Within r2SCAN+rVV10, a loss peak (mostly the free O-H stretch of hydrogen-bonded OH2 bonded to Mg) in the infrared difference spectrum (after less before, reacting groups only, field normal to the surface, 20 cm-1 line width) of the step Mg-O-H* + HfCl4 → Mg-O-HfCl3* + HCl (earlier: MgCp2 binds at O-H and loses Cp as CpH, then H2O replaces the grafted group's Cp with OH, releasing CpH) on α-cristobalite SiO2(101) with 4.9 single silanols per nm² (1.6 nm² cell) (remark: such values missed their lab check in r2SCAN+rVV10; other bonds also changed, which the equation doesn't show; the product may have lower forms) is found to have a harmonic wavenumber of 3823 cm-1.
The etch step *GaF2 + *O + HF(g) + H2O(g) → *GaF2-F + *O-H + H2O(g) (HF splitting its H-F bond over GaF2 and O, with H2O as the proton's relay) on Ga2O3(010) (β phase) with a fluorinated surface of 2.9 terminal and 8.7 bridging F per square nanometre (at a site with one Ga that starts bonded to F at 1.75, F at 1.99, O at 1.87, O at 1.87 and O at 2.05 Å, 1.37 nm² cell) was studied in r2SCAN+rVV10 (remark: not checked against measurements; the product is barely a minimum; the surface is metastable, as it has a lower form), where its reaction energy (from the separated reactants to the adsorbed products, before desorption) equals -1.44 eV and its desorption energy of the gaseous product equals 0.84 eV.
Within RPBE//rev-vdW-DF2, BH3 adsorbed on Ir(111) precovered with 7.8 Cl per nm² (1.03 nm² cell) (remark: the same calculation in rev-vdW-DF2 missed its lab check on clean surfaces; the layer rearranges into a higher form than its reference, and a lower one may exist; the search may have missed a lower arrangement of the layer) is found to have an adsorption energy (negative if bound) of -1.07 eV and a change in adsorption energy from the clean surface (positive if weaker) of 1.09 eV.
Within HSE06 ΔSCF on r2SCAN geometries, the (Ta_Hf + La_Hf) complex in m-HfO2 (charge 0, atom: Ta with 7 O at 1.93 to 2.24 Å, part of the defect) (remark: such values missed their lab check, which had only other elements; the frozen core may make Ta's shifts 10 to 20% too large) is found to have a core-level Ta 4f binding-energy shift (relative to Ta on Hf's site at charge +1) of -0.38 eV.
Within optB88-vdW on rev-vdW-DF2 geometries, an ordered monolayer of the phosphonic acid C11H23O3P (R-PO(OH)2 → RPO3H* + H*, R = undec-10-enyl, H* on a surface anion) on uncoated AlN(10-10) substrate (4.32 molecules per square nanometre, with 2 in the computational cell) (remark: not checked against measurements; protons moved, so the layer isn't quite the equation's product; the molecules pull a cation off the surface, and may etch it) is found to have a reaction energy per molecule (from the uncoated surface and the gas, negative if favourable) of -6.95 eV.
The Ru_i defect in 4H-SiC (No. 186) (4H polytype, charge -1, spin 1/2, about C1 symmetry, nucleus: Ru with 4 C at 2.00 to 2.17 Å and 6 Si at 2.16 to 2.48 Å, part of the defect and with the most spin) was studied in DD-PBE0 on HSE06 geometries (remark: transition-metal guests' couplings missed their lab check; the orbital term is left out, and may be large), where its isotropic ¹⁰¹Ru hyperfine coupling a equals 34.7 MHz and its axial ¹⁰¹Ru hyperfine coupling b (A∥ = a + 2b) equals -15.9 MHz.
the gas-phase dissociation Co(NH2)(cod) → Co(NH2) + cod (cod: 1,5-cyclooctadiene) was studied in PBE0-D3(BJ)//ωB97X-D3(BJ) (remark: not checked against measurements), where its bond dissociation energy at 0 K equals 2.07 eV.
an interstitial O atom beneath the Ru(10-11) surface (7 O adatoms per cell (10.6 nm⁻²), the most weakly bound one moved to its preferred site between 2.15 and 4.3 Å deep while the rest remain adsorbed) was studied in rev-vdW-DF2, where its height of O above the clean surface's top atoms equals -2.63 Å, its distance from O to the nearest Ru equals 1.90 Å, its distance from O to the nearest other O of the layer equals 4.38 Å and its Bader charge of O equals -0.91 e.
Within r2SCAN molecular dynamics, one impact of a neutral 35 eV Ar atom on rearranged form of amorphous Al2O3 with F (incident along the normal, aimed at a point 0.1 Å from the highest atom, which is F, on a line that passes 0.07 Å from F 1.3 Å above the top and 0.98 Å from Al at the top, slab at 0 K, at the moment of the greatest force on the projectile) (remark: one trajectory, not a mean; a learned potential made the glass) is found to have a force on the projectile of 38.3 eV/Å, a distance from the projectile to the nearest F atom of 1.43 Å, a depth of the projectile (below the host's highest atom, negative above it) of -2.45 Å and a kinetic energy of the projectile of 13.59 eV.
Within DD-RSH-CAM, Ta on Cd's site in zinc-blende CdTe (F-43m) is found to have a lowest stable charge of 0.00 e.
Within r2SCAN molecular dynamics, the recoil ejection of S from the surface of copper (110) (clean starting surface, added sulfur coverage 8.4 nm⁻²) (sulfur at the very top of the slab, attached through 4 S–Cu bonds, recoiling perpendicularly outward, 0 K, 0.72 nm² cell) (remark: this method missed its lab check on differences between elements' cohesive energies; from the kinematics of one elastic head-on hit from behind, so not a sputtering threshold) is found to have a minimum He ion energy to give the threshold recoil of 15.5 eV, a minimum Ne ion energy to give the threshold recoil of 6.46 eV, a minimum Ar ion energy to give the threshold recoil of 6.20 eV, a minimum Kr ion energy to give the threshold recoil of 7.65 eV, a minimum Xe ion energy to give the threshold recoil of 9.71 eV and a minimum electron energy to give the threshold recoil of 82.8 keV.
Within RPBE//rev-vdW-DF2, HCOO adsorbed on Rh(211) precovered with 1.7 acac per nm² (1.78 nm² cell, acac: acetylacetonate) (remark: the same calculation in rev-vdW-DF2 missed its lab check on clean surfaces; the clean surface's cell may differ in width) is found to have a change in adsorption energy from the clean surface (positive if weaker) of 0.08 eV.